CmTaO4 (space group P2/c)
functional: DFT (r2SCAN)
nearest neighbours (Ta–O): 1.87 Å
nearest neighbours (Cm–O): 2.36 Å

MnRhO4 (space group Cmmm)
functional: r2SCAN+U
nearest neighbours (Mn–O): 1.89 Å
nearest neighbours (Rh–O): 1.95 Å

Sr2Ni4ZnSb3 (space group P-4m2)
functional: DFT (r2SCAN)
nearest neighbours (Ni–Sb): 2.51 Å
nearest neighbours (Ni–Zn): 2.51 Å
nearest neighbours (Sr–Ni): 3.33 Å

Ti2Ni2In (space group P42/mnm)
functional: DFT (r2SCAN)
nearest neighbours (Ni–Ni): 2.47 Å
nearest neighbours (Ti–Ni): 2.51 Å
nearest neighbours (Ni–In): 2.72 Å

LaTi11O20 (space group P-1)
functional: r2SCAN+U
nearest neighbours (Ti–O): 1.85 Å
nearest neighbours (La–O): 2.39 Å

Mn2Pd8Zn (space group C2/m)
functional: DFT (r2SCAN)
nearest neighbours (Pd–Zn): 2.66 Å
nearest neighbours (Mn–Pd): 2.67 Å

Gd2CrN2H2 (space group I4/mmm)
functional: DFT (r2SCAN)
nearest neighbours (Cr–H): 1.78 Å
nearest neighbours (Cr–N): 2.06 Å
nearest neighbours (Gd–N): 2.32 Å

CuCo4FeSe8 (space group F-43m)
functional: DFT (r2SCAN)
nearest neighbours (Co–Se): 2.36 Å
nearest neighbours (Fe–Se): 2.37 Å
nearest neighbours (Cu–Se): 2.39 Å

BaFeCr2O8 (space group C2/m)
functional: r2SCAN+U
nearest neighbours (Cr–O): 1.61 Å
nearest neighbours (Fe–O): 2.02 Å
nearest neighbours (Ba–O): 2.72 Å

MgRuGa (space group Amm2)
functional: DFT (r2SCAN)
nearest neighbours (Ru–Ga): 2.51 Å
nearest neighbours (Mg–Ga): 2.69 Å
nearest neighbours (Mg–Ru): 2.71 Å

C16H14MnN8 (space group P21/c)
functional: r2SCAN+rVV10
nearest neighbours (C–H): 1.08 Å
nearest neighbours (C–N): 1.17 Å
nearest neighbours (C–C): 1.38 Å
nearest neighbours (Mn–N): 2.18 Å

Sc2IrAl (space group P4/mmm)
functional: DFT (r2SCAN)
nearest neighbours (Sc–Ir): 2.80 Å
nearest neighbours (Sc–Al): 2.91 Å

Rh2PtSn4 (space group R-3m)
functional: DFT (r2SCAN)
nearest neighbours (Rh–Sn): 2.63 Å
nearest neighbours (Pt–Sn): 2.76 Å

In3UBr6 (space group P21/c)
functional: r2SCAN+U
nearest neighbours (U–Br): 2.92 Å
nearest neighbours (In–Br): 3.17 Å

LiUPuS4 (space group Imma)
functional: r2SCAN+rVV10
nearest neighbours (Li–S): 2.57 Å
nearest neighbours (U–S): 2.70 Å
nearest neighbours (Pu–S): 2.78 Å

V5Si3 (space group P63/mcm)
functional: DFT (r2SCAN)
nearest neighbours (V–V): 2.40 Å
nearest neighbours (V–Si): 2.46 Å

MnAl2 (space group P4/mmm)
functional: DFT (r2SCAN)
nearest neighbours (Mn–Al): 2.53 Å

HgInSeI (space group P3m1)
functional: r2SCAN+rVV10
nearest neighbours (Hg–In): 2.66 Å
nearest neighbours (In–Se): 2.66 Å
nearest neighbours (Hg–I): 2.98 Å

K2Au (space group I4/mcm)
functional: DFT (r2SCAN)
nearest neighbours (K–Au): 3.45 Å

Ca3Ni2Rh2As4 (space group P-3m1)
functional: DFT (r2SCAN)
nearest neighbours (Ni–As): 2.32 Å
nearest neighbours (Rh–As): 2.40 Å
nearest neighbours (Ca–As): 3.04 Å

AgSc2PuO8 (space group C2/m)
functional: DFT (r2SCAN)
nearest neighbours (Pu–O): 1.84 Å
nearest neighbours (Ag–O): 1.99 Å
nearest neighbours (Sc–O): 2.04 Å

Mg11Pd4In9 (space group Cmmm)
functional: DFT (r2SCAN)
nearest neighbours (Mg–Pd): 2.70 Å
nearest neighbours (Pd–In): 2.88 Å
nearest neighbours (Mg–In): 2.98 Å

CmZnAsO (space group P4/nmm)
functional: DFT (r2SCAN)
nearest neighbours (Cm–O): 2.32 Å
nearest neighbours (Zn–As): 2.55 Å

Sr2PdAuSb2 (space group P-6m2)
functional: r2SCAN+rVV10
nearest neighbours (Au–Sb): 2.65 Å
nearest neighbours (Pd–Sb): 2.65 Å
nearest neighbours (Sr–Pd): 3.43 Å